{"compound": "C54 TiSi2 (113) twin boundary with interstitial carbon", "system": "1.4 solute atoms per square nanometre, a-axis shortest, c-axis longest", "method": "RPBE", "remark": "not checked against measurements", "segregation energy from the same sort of site in bulk TiSi2 (negative if bound) at the most stable site [eV]": -1.78}